## bare 4H-SiC(11-20), recoil ejection of Si from the surface, kick along the outward normal to the Si atom, which has 3 Si-C bonds to the surface and lies 0.23 Å below the highest atom, 1.07 nm² cell at 0 K
r²SCAN results
remark: Bader's method divides the host's own bonds unreliably
pre-recoil Bader charge QB of the Si that receives the kick: 2.59 e
average Bader charge on the bonded C neighbours prior to recoil: -2.63 e